1. Ti5TaN6 in C2/m, isolated S impurity: DFT-r2SCAN solution energy of S on the N site 0.75 eV, E_sol(S_N) at the solubility limit 2.64 eV, ΔV per S-for-N substitution 11.3 Å^3
2. anti-NiAs-type NbN, isolated S impurity: DFT-r2SCAN solution energy of S on the N site 1.26 eV, E_sol(S_N) at the solubility limit 3.14 eV, ΔV per S-for-N substitution 10.2 Å^3
3. eta-Ta2N3 in Pnma, dilute S solute: DFT-r2SCAN solution energy of S on the N site 0.93 eV, E_sol(S_N) at the solubility limit 1.91 eV, ΔV per S-for-N substitution 9.6 Å^3
4. Ti7TaN8 in Fm-3m, isolated S impurity: DFT-r2SCAN solution energy of S on the N site 0.46 eV, E_sol(S_N) at the solubility limit 2.36 eV, ΔV per S-for-N substitution 10.7 Å^3
5. Hf2AlN MAX phase in P63/mmc, dilute S solute: DFT-r2SCAN solution energy of S on the N site -1.18 eV, E_sol(S_N) at the solubility limit 1.76 eV, ΔV per S-for-N substitution 10.6 Å^3
6. MgTi5N6 in C2/m, isolated S impurity: DFT-r2SCAN solution energy of S on the N site 0.29 eV, E_sol(S_N) at the solubility limit 3.64 eV, ΔV per S-for-N substitution 11.6 Å^3